Calculated properties

Task: estimate the DD-PBE0 on HSE06 geometries result for a complex of a Ge-on-Si substitution and a C-on-Si substitution in low quartz (SiO2) (charge -1, spin 1/2, about C1 symmetry, nucleus: O with 1 C at 1.32 Å and 1 Ge at 2.00 Å, 2.0 Å from the atom with the most spin) (remark: this charge is never the stable one).
Answer: isotropic ¹⁷O hyperfine coupling a -151 MHz, axial ¹⁷O hyperfine coupling b (A∥ = a + 2b) -32.5 MHz, quadrupole coupling eQVzz/h of ¹⁷O -9.46 MHz and net spin on the atom (in its Voronoi cell) 0.185 electrons